Calculations on Pt(111) on PbF2(111) (fluorite structure) with r²SCAN+rVV10 (remark: this method failed a lab check: a work of adhesion's change between two substrates) yield a work of interfacial separation per unit area of 0.820 J/m2, a work of adhesion (capped at twice the metal surface energy) of 0.821 J/m2 and a contact angle of 128 deg.
Calculations on a P-4m2 HgCdTe2 (100) [zincblende (110)]/P2/c MgWO4 (010) junction, lattice match 2 with r²SCAN+rVV10 yield an interface separation energy of 0.227 J/m2, a closest atomic contact across the interface of 3.09 angstrom and an interfacial dipole energy of -0.257 eV.
Calculations on amorphous Al0.5Y0.5O1.29N0.14 on 4H-SiC with DFT-r2SCAN (remark: a learned potential made the glass) yield a dielectric film density of 4.05 g cm⁻³ and an ion-clamped dielectric constant of the insulator of 3.42.
Calculations on I-42d CuAlTe2 (110) on top of P63/mmc MoSe2 (0001) with r²SCAN+rVV10 with HSE06 band edges yield a valence band lineup (CuAlTe2 measured from MoSe2) of -0.0181 eV and a conduction band lineup (CuAlTe2 measured from MoSe2) of 0.691 eV.
Calculations on P63/m Ti3Se4(10-10) on Pm-3m YZn(110) with r²SCAN+rVV10 yield an interface separation energy of 1.97 J/m2, a closest atomic contact across the interface of 2.83 angstrom and a Φ(Ti3Se4) − Φ(YZn) of 0.950 eV.
With r²SCAN+rVV10, we obtain for a P63/mmc MoTe2 (0001)/R-3m CaCN2 (11-20) junction an interface separation energy of 0.351 J/m2, a closest atomic contact across the interface of 3.23 angstrom and an interfacial dipole energy of 0.297 eV.
With r²SCAN+rVV10, we obtain for a P63/mmc K3P (0001)/R-3c Al2O3 (0001) junction an interface separation energy of 1.22 J/m2, a closest atomic contact across the interface of 2.42 angstrom and an interfacial dipole energy of -1.48 eV.
Calculations on an InOBr/MoS2 van der Waals heterostructure with r²SCAN+rVV10 yield an interlayer binding energy per unit area of 12.7 meV Å⁻², an interlayer distance of 3.40 angstrom and an interface dipole potential step of -0.0280 eV.